DFT results

Experimentally, CaAl2O4 (P21/c) has a formation enthalpy of -2327 kJ/mol, or -3.445 eV/atom (298 K).
Task: estimate the PBEsol result for monocalcium aluminate in P2_1/m, monoclinic.
Answer: ΔHf -3.12 eV/atom

Q: What does r2SCAN+D4 give for ZrSe5 in Cmcm, orthorhombic?
A: The ΔHf is -0.79 eV/atom.